Computed values

| Crystal | System | Method | Remark | Result |
|---|---|---|---|---|
| amorphous In-Zn oxide (In:Zn = 1:3) | O atom (neighbours Zn at 1.98 Å (which has 4 O), Zn at 2.00 Å (4 O), Zn at 2.06 Å (4 O), Zn at 2.09 Å (4 O)), defect-free, quenched sample 1 | HSE06 ΔSCF on r²SCAN geometries | not checked against measurements; a learned potential made the glass | O 1s XPS binding energy shift vs. the mean over O atoms in the defect-free film -0.09 eV |
| stack of ZrO₂ (monoclinic, (010) orientation) between TiN(001) electrodes with its oxygen content raised by 5.5 atoms/nm² | O atom (bonded to 1 H at 0.97 Å, 1 Ti at 2.06 Å and 1 Zr at 2.12 Å; bonded to the added H; 1.9 Å into the monoclinic ZrO2(010) from the electrode's outer plane) at interstitial H (2.0 Å into the monoclinic ZrO2(010) from the electrode's outer plane) in a stack | PBEsol ΔSCF on r²SCAN geometries | atoms' shifts narrowly missed their lab check; one small model of the interface; the shift's zero is unsure by a few tenths of an eV | O 1s core-level shift relative to the mean binding energy 3 to 5.5 Å from the metal in defect-free monoclinic ZrO₂(010) 1.02 eV; frozen-orbital (initial-state) contribution to the O 1s BE shift relative to the mean line of defect-free monoclinic ZrO₂(010) at 3–5.5 Å from the metal 0.54 eV; final-state contribution to the O 1s core-level shift relative to the average line 3 to 5.5 Å from the metal in defect-free monoclinic ZrO₂(010) 0.48 eV |
| bare a-InGaZnO₄ surface | O atom (bonded to H and C; donating an H bond to O) of intact adsorbed acetic acid, coverage 0.86 per nm² | PBEsol ΔSCF on r²SCAN+rVV10 geometries | not checked against measurements; one small patch, and a learned potential made the glass; at best metastable, as a reacted form is lower | XPS chemical shift of O 1s vs. O bonded to H and C in the free AcOH molecule -1.57 eV |
| amorphous Ga-Zn oxide (Ga:Zn = 5:1) | O atom (neighbours Ga at 1.82 Å (which has 4 O), Ga at 1.87 Å (4 O), Zn at 1.93 Å (4 O); 3.18 Å from the defect) at an O vacancy holding two H (charge 0; as two H on metals; the missing O was bonded to 3 Ga; nearest metals Ga at 1.6 Å, Ga at 2.0 Å, Ga at 2.1 Å, Ga at 3.5 Å and Ga at 3.5 Å) | HSE06 ΔSCF on r²SCAN geometries | not checked against measurements; a learned potential made the glass | O 1s XPS binding energy shift vs. the mean over O atoms in the defect-free film 0.58 eV |